{"compound": "rutile (titania)", "system": "missing O atom, net spin 0 μB at charge +2 and 1 μB at charge +1", "method": "DD-r2SCAN", "remark": "depends on the cell's size; from an extrapolated curve; such values missed their lab check", "lattice relaxation energy in charge state +1, starting from the relaxed structure of charge state +2 [eV]": 0.75, "SHR in charge state +1, from the geometry of charge state +2": 16}
{"compound": "monoclinic hafnium dioxide", "space_group": "P21/c", "system": "hafnium–oxygen divacancy, on the O site with 3 Hf neighbours at a mean 2.08 Å, net spin 0 μB at charge 0 and 1 μB at charge -1, in a metastable form at charge 0", "method": "HSE06", "remark": "one charge is never the lowest (negative U); from an extrapolated curve; such values missed their lab check", "lattice relaxation energy in charge state 0, starting from the relaxed structure of charge state -1 [eV]": 2.93}
{"compound": "β-silicon nitride", "system": "defect pair of a substitutional Ge impurity at the Si site and H at an interstitial site, net spin 0 μB at charge +1 and 1 μB at charge 0", "method": "HISS", "remark": "it has rearranged away from the named sites; one charge is never the lowest (negative U); such values missed their lab check", "lattice relaxation energy in charge state +1, starting from the relaxed structure of charge state 0 [eV]": 3.44}
{"compound": "4H-silicon carbide", "system": "defect pair of a substitutional Mg impurity at the Si site and F at an interstitial site, on the quasi-cubic site of Si, net spin 1 μB at charge 0 and 0 μB at charge -1", "method": "HISS", "remark": "such values missed their lab check", "lattice relaxation energy in charge state 0, starting from the relaxed structure of charge state -1 [eV]": 0.62, "SHR in charge state 0, from the geometry of charge state -1": 16, "energy of the effective phonon mode at charge 0, 1D configuration coordinate for the 0/-1 transition [meV]": 34, "lattice relaxation energy in charge state -1, starting from the relaxed structure of charge state 0 [eV]": 0.60, "SHR in charge state -1, from the geometry of charge state 0": 18, "energy of the effective phonon mode at charge -1, 1D configuration coordinate for the 0/-1 transition [meV]": 29}
{"compound": "ZnO (zinc(II) oxide)", "system": "defect pair of a substitutional In impurity at the Zn site and a missing O atom, net spin 0 μB at charge +3 and 1 μB at charge +2, in a metastable form at charge +2", "method": "HSE06", "remark": "one charge is never the lowest (negative U); the pair isn't bound at some charges; from an extrapolated curve; such values missed their lab check", "lattice relaxation energy in charge state +2, starting from the relaxed structure of charge state +3 [eV]": 1.26}
{"compound": "diamond cubic Si", "space_group": "Fd-3m", "system": "Al on Si's site next to Al on Si's site, net spin 1 μB at charge -1 and 0 μB at charge -2", "method": "r²SCAN", "remark": "the pair isn't bound at some charges; one charge would lose its carrier to a band; such values missed their lab check", "lattice relaxation energy in charge state -1, starting from the relaxed structure of charge state -2 [eV]": 0.16, "SHR in charge state -1, from the geometry of charge state -2": 5.6, "energy of the effective phonon mode at charge -1, 1D configuration coordinate for the -1/-2 transition [meV]": 28, "lattice relaxation energy in charge state -2, starting from the relaxed structure of charge state -1 [eV]": 0.17, "SHR in charge state -2, from the geometry of charge state -1": 5.3, "energy of the effective phonon mode at charge -2, 1D configuration coordinate for the -1/-2 transition [meV]": 32}
{"compound": "AlN (aluminum nitride)", "system": "substitutional W impurity at the Al site, net spin 3 μB at charge 0 and 4 μB at charge -1", "method": "r²SCAN", "remark": "the spin is unsure; such values missed their lab check", "lattice relaxation energy in charge state 0, starting from the relaxed structure of charge state -1 [eV]": 0.94, "SHR in charge state 0, from the geometry of charge state -1": 29, "energy of the effective phonon mode at charge 0, 1D configuration coordinate for the 0/-1 transition [meV]": 27, "lattice relaxation energy in charge state -1, starting from the relaxed structure of charge state 0 [eV]": 0.70, "SHR in charge state -1, from the geometry of charge state 0": 23, "energy of the effective phonon mode at charge -1, 1D configuration coordinate for the 0/-1 transition [meV]": 24}
{"compound": "HfZrO4", "space_group": "Pc", "system": "vacancy of O next to a vacancy of O, on the O site with 2 Hf + 1 Zr neighbours at a mean 2.11 Å and the O site with 2 Hf + 2 Zr neighbours at a mean 2.19 Å, net spin 1 μB at charge -1 and 0 μB at charge -2, in a metastable form at charge -1", "method": "HISS", "remark": "one charge is never the lowest (negative U); such values missed their lab check", "lattice relaxation energy in charge state -1, starting from the relaxed structure of charge state -2 [eV]": 0.78, "SHR in charge state -1, from the geometry of charge state -2": 29, "energy of the effective phonon mode at charge -1, 1D configuration coordinate for the -1/-2 transition [meV]": 20, "lattice relaxation energy in charge state -2, starting from the relaxed structure of charge state -1 [eV]": 0.80, "SHR in charge state -2, from the geometry of charge state -1": 29, "energy of the effective phonon mode at charge -2, 1D configuration coordinate for the -1/-2 transition [meV]": 20}